First-principles data

At the PET-OMat-S (machine-learned potential) level, Ag3Cu2NiSn2 [Pm] (-2.25% biaxial strain in the (001) plane) shows a volume per atom of 16.5 Å³/atom. At the PET-MAD-S 1.6 (machine-learned potential) level, MoWN2 [P-6m2, #187] ((0001) biaxial strain, ε = -2%) shows a volume per atom of 9.8 Å³/atom. At the HSE03 level, PtPdTe2 [P-3m1, #164] shows a theoretical band gap of 0.00 eV. According to LDA, a sheet of SnSb2Te4 (+1.6% biaxial strain in its plane) has a conduction band minimum below the vacuum level of 4.70 eV. At the rVV10 level, Zn3GeO4 [R3m, #160] shows a volume per atom of 12.9 Å³/atom. According to PBEsol, Zn3Sb2O8 [P2_1/c, #14] has a mean bond length between the Sb site and its 4 nearest neighbours of 1.949 Å. At the PET-MAD-S 1.6+D3(BJ) (machine-learned potential) level, Hf8O13 [R-3, #148] ((10-10) biaxial strain, ε = -0.8%) shows a volume per atom of 13.9 Å³/atom. According to PBE, lithium hexafluorohafnate [P-31m, #162] (remark: without LO-TO splitting) has a top zone-centre optical mode of 573 cm^-1.